When MoCl5 adsorbed on a full inhibitor layer of bis(dimethylamino)dimethylsilane (bound by SiMe2(NMe2)2 + H* → SiC4H12N* + C2H7N; 2.1 per nm²) on amorphous SiO2 with 4.1 OH per nm² (1.45 nm² cell) is calculated with transition-state theory on rev-vdW-DF2//r²SCAN+rVV10 (remark: not checked against measurements; one patch of a glass that a learned potential made; the slab has a lower form; with estimated vibrations), the Arrhenius activation energy of molecular desorption at 400 °C is 0.83 eV, the log10 of the rate constant for non-dissociative desorption in s⁻¹ at 250 °C is 10.3, the log10 of the rate constant for non-dissociative desorption in s⁻¹ at 400 °C is 12.1 and the log10 of the rate constant for non-dissociative desorption in s⁻¹ at 550 °C is 13.2.